Task: estimate the r2SCAN+D4 result for CuLuSSe (P21/m).
Answer: minimum energy spacing between the highest and second-highest valence bands near the band edge 0.01 eV, m_h* along the lightest direction 0.53 m_e, hole effective mass in the heaviest direction 1.65 m_e, energy separation to the next band at the valence band maximum 0.06 eV and limited density-of-states mass m_de for electrons 1.33 m_e

Q: What does r2SCAN+U give for MnNiO6Tl2 (P21/m)?
A: The minimum energy spacing between the highest and second-highest valence bands near the band edge is 0.35 eV, the m_h* along the lightest direction is 1.06 m_e, the hole effective mass in the heaviest direction is 8.20 m_e, the energy separation to the next band at the valence band maximum is 0.42 eV, the absolute CBM offset between spin channels is 0.00 eV and the magnitude of the exchange splitting of the valence band edge is 0.00 eV.

Task: estimate the r2SCAN+D4 result for Cu3Ga3Se4Br4 (I222).
Answer: minimum energy spacing between the highest and second-highest valence bands near the band edge 0.01 eV, m_h* along the lightest direction 1.17 m_e, hole effective mass in the heaviest direction 11.58 m_e, energy separation to the next band at the valence band maximum 0.09 eV, in-plane hole effective mass anisotropy (max/min) 1.0 and in-plane m*_h,min 1.17 m_e